First-principles data

Ir(111), with a quarter layer of O in fcc hollows (2×2), surface Ir atom (bonded to 9 Ir, and to S of the adsorbate; 1.0 Å below the adsorbate-free surface's top heavy atom) beside intact adsorbed SF4, coverage 0.98 per nm² by PBEsol ΔSCF on r²SCAN+rVV10 geometries (remark: its lab check passed, but had no case like this; at best metastable, as a reacted form is lower) -> binding energy of the Ir 4f7/2 photoemission line (zero at the Fermi level, calibrated using one measured line) 60.54 eV, XPS chemical shift of Ir 4f7/2 from the substrate component -0.27 eV